- Y<sub>2</sub>Hg<sub>2</sub>In in P4/mbm, under biaxial strain of -1.5% in the (100) plane: MS-B86bl theoretical band gap E<sub>g</sub> 0.0 eV
- Ti<sub>7</sub>In<sub>4</sub> in R-3m, +0.5% uniaxial strain parallel to [0001]: MACE-MPA-0 (machine-learned potential) cell volume per atom 19 Å^3/atom
- La5AgS8 in I-4, +1.6% biaxial strain in the (100) plane: HSE06 (remark: doubtful) hole effective mass (harmonic mean over directions) 1.062 m₀
- SrNiF<sub>6</sub> in R-3: r²SCAN (remark: doubtful) average electron effective mass 3.86 m₀
- Fe<sub>3</sub>Co<sub>4</sub>Pt<sub>3</sub> in P3m1: r²SCAN density ρ 12.76 g/cm3, mean nearest-neighbour (NN) spacing 2.551 Å, unit cell dimension a 2.653 Å, lattice constant c 21.10 Å, mean bond length between the Pt site and its 12 nearest neighbours 2.664 Å
- MgZrF<sub>6</sub> in P4/mmm: WC (remark: doubtful: the gap is so narrow that the bands may be crossed or inverted) theoretical band gap E<sub>g</sub> 0.0 eV
- KBaHgSb in P4<sub>2</sub>/mmc: N12-SX energy at which optical absorption first reaches 10 per micrometre 1.375 eV, reflectance R at λ = 589 nm 47.16 %, n(589 nm) 3.714, n(193 nm) 1.329, imaginary part of the refractive index at 193 nm 1.340
- orthorhombic WO<sub>3</sub> in Pbcn, pressure: 8 GPa: PBEsol theoretical lowest direct band-gap energy E<sub>dir</sub> 1.609 eV; vs experiment: WO3 (P21/c) at ambient pressure: smallest direct gap = 3.5 eV (direct optical gap, photoelectrochemical)